| Formula | Space group | Case | Theory | Remark | Classical energy barrier to three-dimensional migration (no ZPE) [eV] | Zero-point-corrected energy barrier to three-dimensional migration [eV] |
|---|---|---|---|---|---|---|
| Ni₂Si | Pnma | Cl hopping between interstitial positions | r2SCAN | not checked against measurements; the small cell strains the interstitial, raising its energy; the small cell strains the saddle, raising its energy; an unconverged hop may be higher | 0.82 | 0.82 |